GGA-PBEsol run on ordered In3Te0.5Se1.5S2 (P1) finished: formation energy per atom = -0.48 eV atom⁻¹
r²SCAN run on ordered Mg0.25Cd0.5Zn0.25O (P1), V_{Zn} (q = 0), 32-atom supercell, referenced to the pure elements finished: energy of formation = 6.59 eV
HSE run on YGaI4 (C2/m), V_{I} (q = 0) (next to 2 Ga and 1 Y), 36-atom supercell, referenced to the pure elements (remark: doubtful: it includes the strain energy of another functional's geometry) finished: energy of formation = 2.91 eV
PBEsol+DMFT run on MnFe2Al (Fm-3m) (remark: not the ground state) finished: largest screened d-shell local moment in the paramagnetic phase = 2.809 μB, largest instantaneous d-electron local moment = 3.152 μB
r²SCAN run on SrPtO3 (R-3), (10-11) surface plane, 9.2-Å-thick slab finished: ionization potential (IP) = 5.10 eV
HSE run on Te2SeSO8 (Cm) finished: energy relative to the composition-weighted average of TeSeO4 and TeSO4 in their Ima2 forms = -0.486 meV atom⁻¹
GAM run on Co3PtNi2Cu2Al8 (I4mm) (remark: doubtful: it includes the strain energy of another functional's geometry) finished: formation energy per atom = -0.50 eV atom⁻¹
GGA-PBEsol run on PtPd5 (C2/m), V_{Pd} (q = 0) (site 3 of 3), supercell size: 36 atoms finished: electronic density of states near the Fermi level (within about 0.4 eV) = 1.651 states/eV per atom